- a-SiO$_2$ slab with 4.1 surface OH per nm², MoO2Cl2 adsorbed on a full inhibitor layer of 2,2,6,6-tetramethyl-3,5-heptanedione (enol) (bound by Hthd + OH* → C11H19O2* + H2O; 1.4 per nm²), slab cell with a surface area of 1.45 nm²: transition-state theory on HSE06-D3(BJ)//r2SCAN+rVV10 (remark: not checked against measurements; one patch of a glass that a learned potential made; the reference layer relaxed to a lower form; the slab has a lower form; with estimated vibrations) Arrhenius activation energy of molecular desorption (400 °C) 0.70 eV, log10 of the rate constant of molecular desorption in s⁻¹ (250 °C) 10.8, log10 of the rate constant of molecular desorption in s⁻¹ (400 °C) 12.3
- amorphous Si$_3$N$_4$ film surface with NH$_2$ and NH site densities of 4.3 and 4.3 nm⁻², respectively, trichloro(cyclopentadienyl)hafnium adsorbed on a full inhibitor layer of acetylacetone (enol) (bound by Hacac + NH2* → C5H7O2* + NH3; 3.4 per nm²), slab cell with a surface area of 1.16 nm²: transition-state theory on HSE06-D3(BJ)//r2SCAN+rVV10 (remark: not checked against measurements; one patch of a glass that a learned potential made; the slab has a lower form; with estimated vibrations) Arrhenius activation energy of molecular desorption (250 °C) 1.14 eV, log10 of the rate constant of molecular desorption in s⁻¹ (150 °C) 7.1, log10 of the rate constant of molecular desorption in s⁻¹ (250 °C) 9.7, log10 of the rate constant of molecular desorption in s⁻¹ (350 °C) 11.5
- bare W(110) slab, bis(acetylacetonato)dioxomolybdenum adsorbed on a full inhibitor layer of aniline (bound by aniline → C6H6N* + ½ H2; 2.0 per nm²), slab cell with a surface area of 1.48 nm²: transition-state theory on optB88-vdW//r2SCAN+rVV10 (remark: not checked against measurements; with estimated vibrations) Arrhenius activation energy of molecular desorption (250 °C) 4.33 eV, log10 of the rate constant of molecular desorption in s⁻¹ (150 °C) -28.7, log10 of the rate constant of molecular desorption in s⁻¹ (250 °C) -18.8, log10 of the rate constant of molecular desorption in s⁻¹ (350 °C) -12.2